Simulation summary

Compound & Space group & System & Theory & Remark & Net moment [μB per atom] \\
\hline
TaNbCo$_{4}$ & #187 & +2.4% equibiaxial strain in (0001), other strain components zero & DFT (PBEsol) & doubtful & 0.43 \\
VSnSe4 & P-3m1 & - & r2SCAN+rVV10 & - & 0.18 \\